Computed values

Crystal  Space group  Case  Theory  Remark  Result
WCo₃  Pmmn  -  HSE  -  DOS within ~0.2 eV of E_F 0.521 states/eV per atom; near-E_F spin polarization 5.02 %; maximum local spin moment 1.634 Bohr magnetons
CaNi₄Ge₆(100) surface  I4̄2m  9.4 Å thick film  GGA-PBEsol  -  DOS within ~0.2 eV of E_F 0.543 states/eV per atom
Hf₅MoFe₄(110) surface  P4/mmm  6.6 Å thick film  r²SCAN  -  DOS within ~0.2 eV of E_F 0.981 states/eV per atom; near-E_F spin polarization -35.29 %; maximum local spin moment 2.472 Bohr magnetons
Hf₂IrPd(001) surface  C2/m  19.9 Å thick film  r²SCAN  -  DOS within ~0.2 eV of E_F 0.634 states/eV per atom
W₆Mo(100) surface  I4/mmm  7.9 Å thick film  GGA-PBEsol  doubtful: this method may have relaxed the cell to another structure than the given one  DOS within ~0.2 eV of E_F 1.190 states/eV per atom
CaZn₂GaSi  -  (100) surface slab, about 8 Å thick, orientation given in the ordered crystal's axes, with strontium in place of the outermost calcium  HSE  doubtful  DOS within ~0.2 eV of E_F 0.233 states/eV per atom
YRh3P  I4mm  (100) surface, 5.9 Å film  HSE  -  DOS within ~0.2 eV of E_F 0.309 states/eV per atom
In₂AlSb₃(100) surface  Pmmn  7.5 Å thick film  HSE  -  DOS within ~0.2 eV of E_F 0.326 states/eV per atom
Ti3Pd4In2  P-3m1  (0001) surface, 8.5 Å film  GGA-PBEsol  -  DOS within ~0.2 eV of E_F 0.849 states/eV per atom
AuZn₅(010) surface  P2₁/m  4.0 Å thick film  HSE12s  -  DOS within ~0.2 eV of E_F 0.405 states/eV per atom
Sc₄Pd₂AgIn(101̄0) surface  R3̄m  4.1 Å thick film  GGA-PBEsol  -  DOS within ~0.2 eV of E_F 1.170 states/eV per atom
Ca₅Zn₄Ga(101) surface  P4/mmm  7.1 Å thick film  SG4  -  DOS within ~0.2 eV of E_F 0.816 states/eV per atom
Au₂GeSb(100) surface  Pmmn  12.5 Å thick film  r2SCAN+SOC  -  DOS within ~0.2 eV of E_F 0.422 states/eV per atom
La₃Ni₂Ge₂(010) surface  Immm  8.6 Å thick film  LDA  -  DOS within ~0.2 eV of E_F 0.824 states/eV per atom
Mg₇In₂(0001) surface  P3̄1m  7.8 Å thick film  WC  -  DOS within ~0.2 eV of E_F 0.531 states/eV per atom
Pd₇In₃(110) surface  C2/m  7.8 Å thick film  r2SCAN+SOC  -  DOS within ~0.2 eV of E_F 0.398 states/eV per atom